Task: estimate the vdW-DF2 result for monoclinic Ca5N2SeS (Cm) (remark: doubtful: it includes the strain energy of another functional's geometry).
Answer: enthalpy of mixing ΔH_mix from the C2/m end members Ca5N2Se2 and Ca5N2S2 1.899 meV per atom